Crystal & Symmetry & Case & Theory & Remark & Energy relative to the R3m ordering with 40% unlike pairs [meV/atom] \\
\hline
WSTe & R3m & ordering with R3m symmetry, 55% of pairs unlike & HSE06+D3(BJ) & doubtful: it includes the strain energy of another functional's geometry & -5.248 \\